First-principles data

lead mercury tin selenide (PbHgSn2Se4) in Cccm, #66
functional: PBEsol
E_f: -0.4 eV/atom

cesium indium fluoride (Cs2InF5) in P4/mmm, #123, Rb at the Cs position (Rb_Cs), on 1 of 8 sublattice sites
functional: B3LYP
theoretical largest Eg near the Fermi energy: 7.161 eV
theoretical gap between the highest occupied and lowest unoccupied levels: 7.161 eV